Calculated properties

Crystal & Symmetry & Functional & Reflectance trough wavelength [nm] & Minimum reflectance of the dip [%] \\
\hline
ZrRhAuZn & I-4m2 & r2SCAN & 440 & 48 \\
Mn2VAl & P4/mmm & r2SCAN & 570 & 49 \\
LaPdSb & P63/mmc & r²SCAN+rVV10 & 500 & 37 \\
Ti6TaMo2 & C2/m & r2SCAN & 400 & 50 \\
HfNiCuAl & P6_3mc & r2SCAN & 710 & 34 \\
SrAu4ZnIn & I-4m2 & r2SCAN & 740 & 65 \\
PdCu5Zn6 & Cmmm & r2SCAN & 480 & 39 \\
Ti2MoFe & P4/mmm & r2SCAN & 480 & 53 \\
TaPd12Zn3 & P4/mmm & r2SCAN & 420 & 52 \\
Sc3PdZn2 & P-3m1 & r2SCAN & 460 & 35 \\
PtSn2 & P2_1/c & r2SCAN & 610 & 48 \\
Mg2PdSn & P4/mmm & r2SCAN & 420 & 53 \\
SrAuZnGa2 & I-4m2 & r2SCAN & 390 & 46 \\
YMgAl3 & Cmcm & r2SCAN & 630 & 58 \\
Cs3Cu2CdBr9 & P-3m1 & r²SCAN+U+rVV10 & 590 & 1 \\
Li3Hg2Tl & P4/mmm & r2SCAN & 550 & 73 \\
CaCu4Au & F-43m & r2SCAN & 500 & 51 \\
LaTaRu & P4/nmm & r2SCAN & 470 & 49 \\
LaRu & P63/mmc & r2SCAN & 420 & 52 \\
TiFe3 & Fm-3m & r2SCAN & 400 & 48 \\
CaYMg2 & Fm-3m & r2SCAN & 400 & 40 \\
RuRh4 & I4/m & r2SCAN & 390 & 75 \\
Sc4InN3 & P6_3/mmc & r2SCAN & 440 & 26 \\
ScRhGa3 & Pm-3m & r2SCAN & 470 & 46 \\